Simulation summary

Calculations on an ordered monolayer of the phosphonic acid C6H2F5O3P (R-PO(OH)2 → RPO3H* + ½ H2, R = pentafluorophenyl) on Ta(110) (clean surface) (3.72 molecules per nm², 2 per cell) with rev-vdW-DF2 yield a mean number of adsorbate–substrate bonds of 2.5 per molecule and a mean bonding distance between oxygen in the molecule and tantalum in the surface of 2.26 Å. Calculations on an ordered monolayer of the carboxylic acid C7HF5O2 (R-COOH → RCOO* + H*, R = pentafluorophenyl, H* on a surface anion) on bare GaN(10-10) (4.06 molecules per nm², 2 per cell) with rev-vdW-DF2 yield a mean number of adsorbate–substrate bonds of 1.5 per molecule and a mean bonding distance between oxygen in the molecule and gallium in the surface of 1.96 Å. Calculations on an ordered monolayer of the phosphonic acid C6H7O3P (R-PO(OH)2 → RPO3H* + ½ H2, R = phenyl) on bare (100) surface of TiC (4.29 molecules per nm², 2 per cell) with rev-vdW-DF2 yield a mean number of adsorbate–substrate bonds of 2 per molecule and a mean bonding distance between oxygen in the molecule and titanium in the surface of 2.06 Å.